First-principles data

Ru(10-11) on an YTaO4(001) substrate
functional: r2SCAN+rVV10 with HSE06 band edges
remark: this method failed a lab check: a barrier's change between two metals on one substrate
Schottky barrier to the conduction band: 1.76 eV
Schottky barrier to the valence band: 3.87 eV

Pm-3m NbIr3(111) on Pnma NdBO3(011)
functional: r2SCAN+rVV10 with HSE06 band edges
remark: this method failed a lab check: a barrier's change between two metals on one substrate; 4f levels left out
Schottky barrier to the conduction band: 3.35 eV
Schottky barrier to the valence band: 3.07 eV

monolayer PtSe2 on Ta(110)
functional: r2SCAN+rVV10 with HSE06 band edges
remark: the sheet didn't stay whole; this method failed a lab check: a barrier's change between two contacts, against spectra
Schottky barrier to the conduction band: 2.024 eV
Schottky barrier to the valence band: -0.283 eV

Zn contact on InAlP2(110)
functional: r2SCAN with HSE06 band edges
remark: this method failed a lab check: a barrier's change between two contacts on one III–V crystal; this method failed a lab check: a barrier's change between two nitrides or other such compounds on Si or Ge
Schottky barrier to the conduction band: 1.13 eV
Schottky barrier to the valence band: 1.10 eV

Al in place of Si at the interface of TiN(111) on 4H-SiC(0001), 3.05×10¹⁴ per cm²
functional: HSE06
remark: the Fermi level reaches a band edge; the cell has a built-in field; an idealized interface; the same calculation in r2SCAN failed its lab check on Si and Ge
Schottky barrier height for electrons, φ_Bn: 3.11 eV
p-type Schottky barrier height: 0.02 eV

VRh3(100) on a CuInTe2(001) substrate
functional: r2SCAN+rVV10 with HSE06 band edges
remark: this method failed a lab check: a barrier's change between two metals on one substrate
Schottky barrier to the conduction band: 0.61 eV
Schottky barrier to the valence band: 0.22 eV

NiSi2(111) contact to Si(111) in the type-A epitaxial orientation, with nitrogen substituted for silicon at the interface, 1.95×10¹⁴ cm⁻²
functional: HSE06
remark: another sort of site lies lower; an idealized interface; the same calculation in r2SCAN failed its lab check
Schottky barrier height for electrons, φ_Bn: 0.65 eV
p-type Schottky barrier height: 0.50 eV

ZrRh3(111) on a hexagonal MoS2(0001) substrate
functional: r2SCAN+rVV10 with HSE06 band edges
remark: this method failed a lab check: a barrier's change between two metals on one substrate
Schottky barrier to the conduction band: 0.51 eV
Schottky barrier to the valence band: 0.93 eV